bare Rh(111), Si atom (in ISi; bonded to I, and to 3 Rh of the surface) of reacted SiI4 (split into ISi (on Rh) and 3 × I (on Rh)), coverage 1.01 per nm² / r2SCAN ΔSCF on r2SCAN+rVV10 geometries (remark: its lab check passed, but had no case like this; other products may be lower) / binding energy of the Si 2p3/2 photoemission line (zero at the Fermi level, calibrated using one measured line): 99.37 eV
gaseous CH3CH(CH3)NHCCH / PBE0-D3(BJ) / N–H distance: 1.01 angstrom
fcc calcium (Fm-3m) / r2SCAN + Boltzmann transport with electron-phonon scattering (remark: this method missed its lab check on Hall coefficients for a constant mean free path) / ordinary low-field Hall coefficient RH at 295 K (negative for electrons): -3.75 ×10⁻¹⁰ m³/C / phonon-limited μH(295 K): 62 cm² V⁻¹ s⁻¹
undercoordinated C site (three Si neighbors, one dangling bond) to which F has been added near the boundary between Al2O3 and 4H-SiC(0001), 1.0 Å deep in 4H-SiC, interface 2, C-face (000-1) 4H-SiC/Al2O3 / DFT-HSE06 (remark: one site in one model; the site was built around H, so may be tight; a lower structure may be missing; not checked against measurements) / ΔE_rxn of passivation by atom exchange with molecular F2 (< 0 if exothermic, mid-gap Fermi level in 4H-SiC): -4.27 eV / passivation reaction energy (negative if exothermic) from HF, releasing 1/2 H2 (Fermi level at mid-gap of 4H-SiC): -1.36 eV
alpha-quartz silica (P3221), C_O–Ge_Si pair, charge 0, spin 1, about C1 symmetry, nucleus: Si with 3 O at 1.60 to 1.62 Å and 1 C at 1.79 Å, 1.79 Å from the atom with the most spin / r2SCAN on HSE06 geometries / Voronoi spin population of the atom: 0.034 electrons
gaseous SiH(OH)2, name: hydridodihydroxosilicon / ωB97X-D3(BJ) / zero-point vibrational energy: 0.973 eV / ω_min (harmonic): 204 cm^-1 / largest harmonic wavenumber: 3923 cm^-1
4H-SiC (P63mc) with Te on 0.781% of the Si sites (3.8×10²⁰ cm⁻³), periodic array of neutral dopants, site beside 4 C (hexagonal), at the undoped r2SCAN lattice, site symmetry 3m, no spin-orbit coupling / LAK on r2SCAN geometries (remark: not checked against measurements; another form is close in energy, and other methods may prefer it) / calculated mean energy of the Te p level in the gap (above the valence band edge): 2.02 eV / calculated bottom of the Te p level in the gap (above the valence band edge): 1.80 eV / calculated top of the Te p level in the gap (above the valence band edge): 2.13 eV / occupation of the in-gap Te p state: 100 % / share on Te of the Te p level in the gap: 34 %
one added water molecule (whole or as two hydroxyls) in amorphous InGaZnO4 of low density (5.53 g/cm³), at a site beside a void where it rests at charge 0 as two hydroxyls, with O bonded to Zn at 1.96 Å, In at 2.22 Å, and O bonded to In at 2.23 Å, In at 2.23 Å, In at 2.57 Å, Fermi level at the conduction band minimum, against water vapour / HSE06 (relaxed in HSE06) (remark: a learned potential made the glass; not checked against measurements, and a related check on crystals missed; without dispersion; one site in one model; includes a lasting rearrangement of the glass) / energy required to form the defect in charge state 0: -1.17 eV
CsCl-type NiAl(110) / 4 atomic planes of bcc W(110) / CsCl-type NiAl(110) junction, bottom/middle/top, surface cell ratio 4:6:4, ε_max = 2.9%, in-plane rotation of close-packed rows between adjacent crystals 16° (lower interface), 16° (upper interface) / DFT-r2SCAN (remark: an idealized interface) / interlayer spacing (between the W and the upper NiAl): 2.27 Å / W–Al distance of closest approach between the W interlayer and the NiAl on top: 2.69 angstrom / W–Ni distance of closest approach between the W interlayer and the NiAl on top: 2.58 angstrom
wurtzite gallium nitride (P63mc), Au_i center, in the most stable geometry along its diffusion pathway / DFT-PBEsol (remark: not checked against measurements) / algebraically smallest eigenvalue of Pij, the elastic dipole tensor, in the +1 charge state with EF at the valence-band edge (positive if the crystal expands): 22.6 eV / intermediate principal value of the force dipole tensor (elastic dipole, positive for dilation of the crystal) in the +1 charge state, EF at the valence band top: 25.4 eV / elastic dipole tensor, max. principal value (q = +1, EF at VBM, > 0 for expansion): 34.8 eV
clean p(2×2)-reconstructed Si(100) surface with asymmetric (buckled) dimers after uptake of 6.8 HCl/nm², 1.18 nm² surface cell / HSE06//r2SCAN+rVV10 (remark: a rebuilt layer, which a real surface needn't reach; r2SCAN+rVV10 missed its lab check on level shifts) / shift of the vacuum level from the unmodified surface, relative to the potential deep in the slab: 0.46 eV
RhB (P63/mmc) / rev-vdW-DF2 / ω_max (no LO–TO splitting): 661 cm^-1 / phonon zero-point energy: 0.060 eV per atom / molar vibrational entropy at 298 K (per mole of formula units): 41.1 J/(mol K)
gas-phase reaction Pt(MeCp)Me3 + HF → Pt(MeCp)Me2F + CH4 / transition-state theory on PBE0-D3(BJ) (remark: not checked against measurements; the barrier from the reactants' complex may be much higher) / common logarithm of the pseudo-unimolecular rate constant in s⁻¹ at 200 °C with the co-reactant at 100 Pa: -12.7 / common logarithm of the pseudo-unimolecular rate constant in s⁻¹ at 300 °C with the co-reactant at 100 Pa: -10.0 / common logarithm of the pseudo-unimolecular rate constant in s⁻¹ at 400 °C with the co-reactant at 100 Pa: -8.1
fluorinated α-Al2O3(0001), with 15.3 F per nm², reaction Al* + 3 F* + Sn(acac)2(g) → Al vacancy + AlF2(acac)(g) + SnF(acac)(g) at a top Al atom (originally bonded to 3 O and 3 F), 1.37 nm² cell / RPBE//r2SCAN+rVV10 (remark: r2SCAN+rVV10 missed its lab check on which materials etch) / overall reaction energy, normalized per atom removed: 0.99 eV
the reaction AlH2(N(CH3)3)* → AlH2* + N(CH3)3* on Al-terminated θ-CuAl2(001) / harmonic transition-state theory on r2SCAN+rVV10//rev-vdW-DF2 (remark: the same calculation in rev-vdW-DF2 missed its lab check on barriers) / log10(kf/s⁻¹) at 200 °C: 4.7 / log10(kf/s⁻¹) at 300 °C: 6.3 / log10(kf/s⁻¹) at 400 °C: 7.4 / log10 of the site-normalized backward rate constant in s⁻¹ at unit coverages, 300 °C: 7.4
clean Mo(110), surface Mo atom (bonded to 10 Mo, and to 2 C of the adsorbate; 0.2 Å above the adsorbate-free surface's top heavy atom) beside intact adsorbed pyrrole, surface coverage 0.89 nm⁻² / PBEsol ΔSCF on r2SCAN+rVV10 geometries (remark: its lab check passed, but had no case like this) / binding energy of the Mo 3d5/2 photoemission line (zero at the Fermi level, calibrated using one measured line): 227.95 eV / ΔBE(Mo 3d5/2) vs. the substrate peak: 0.05 eV